First-principles data

At the r2SCAN, averaged at 300 K level, Mg1 Pb1 S4 Sr1 (space group I-4) shows an average hole effective mass of 1.34 mₑ. According to a calculation of effective masses (r2SCAN on HSE06's structure, without spin-orbit coupling), Al2 In1 N3 (space group Cmc2_1) has an average hole effective mass of 1.58 mₑ, a DOS effective mass of electrons m_de of 0.28 mₑ, a smallest principal value of the conduction-band effective mass tensor of 0.28 mₑ, a largest principal value of the conduction-band effective mass tensor of 0.29 mₑ, an energy separation to the next conduction band at the CBM of 2.41 eV and a hole DOS mass of 2.01 mₑ. According to a calculation of effective masses (r2SCAN on HSE06+D3's structure, without spin-orbit coupling), WMo2Te6 (space group R3m) has an average hole effective mass of 2.15 mₑ, a DOS effective mass of electrons m_de of 1.61 mₑ, a smallest principal value of the conduction-band effective mass tensor of 0.42 mₑ, a largest principal value of the conduction-band effective mass tensor of 0.55 mₑ, an energy separation to the next conduction band at the CBM of 0.58 eV and a hole DOS mass of 1.94 mₑ. According to r2SCAN+D4, averaged at 300 K, MoAs2Te2 (space group P3m1) has an average hole effective mass of 1.87 mₑ. At the r2SCAN, averaged at 300 K level, B1 Li1 O4 Zn2 (space group Pnma) shows an average hole effective mass of 3.03 mₑ. At the r2SCAN+rVV10, averaged at 300 K level, CsCl-type BaTe shows an average hole effective mass of 0.33 mₑ. At the r2SCAN+D4, averaged at 300 K level, Br6 Cd1 Zr1 (space group P-31c) shows an average hole effective mass of 4.75 mₑ. According to r2SCAN+rVV10, averaged at 300 K, Cd7Se6Cl2 (space group Pm) has an average hole effective mass of 0.87 mₑ. According to r2SCAN, averaged at 300 K, Ge1 Hg2 S2 Se2 (space group P2_1) has an average hole effective mass of 0.93 mₑ. According to r2SCAN, averaged at 300 K, As1 Ca3 O18 Sb5 (space group P321) has an average hole effective mass of 13.07 mₑ. According to r2SCAN, averaged at 300 K, In1 S2 Y1 (space group R-3m) has an average hole effective mass of 0.33 mₑ. At the r2SCAN, averaged at 300 K level, Ba2Sn(BO3)2 (space group C2/m) shows an average hole effective mass of 1.31 mₑ. According to a calculation of effective masses (r2SCAN on HSE06+D3's structure, without spin-orbit coupling), Hg2 P2 Se6 (space group R-3) has an average hole effective mass of 0.95 mₑ, a DOS effective mass of electrons m_de of 0.39 mₑ, a smallest principal value of the conduction-band effective mass tensor of 0.13 mₑ, a largest principal value of the conduction-band effective mass tensor of 2.85 mₑ, an energy separation to the next conduction band at the CBM of 0.65 eV and a hole DOS mass of 1.81 mₑ. At the r2SCAN+rVV10, averaged at 300 K level, Zn2GaAsTe2 (space group Imm2) shows an average hole effective mass of 0.43 mₑ. According to r2SCAN, averaged at 300 K, Cu1 Lu1 S1 Se1 (space group P3m1) has an average hole effective mass of 0.50 mₑ. At the r2SCAN+rVV10, averaged at 300 K level, Ag1 Bi1 K2 (space group Cmcm) shows an average hole effective mass of 1.86 mₑ.